Computed values

formula	symmetry	system	theory	remark	defect formation energy [eV]
SnGe6Si	Cm	neutral Si vacancy, 32-atom cell, from the pure elements	PET-MAD-S 1.6 (machine-learned potential)	-	1.6
Ge6SSe3Te2	P1	neutral native S interstitial, supercell size: 36 atoms, reference: pure elements	r2SCAN-L	doubtful: it includes the strain energy of another functional's geometry	1.8
NbMo4SSe9	-	neutral Nb-on-Mo antisite (next to 6 Se) in a sheet, 30-atom cell, from the pure elements	r2SCAN+SOC	doubtful: it includes the strain energy of another functional's geometry	-0.6
Ge3Si2C	P3m1	neutral Si-on-Ge antisite (next to 1 C), 54-atom cell, from the pure elements	BEEF-vdW	doubtful: it includes the strain energy of another functional's geometry	-0.5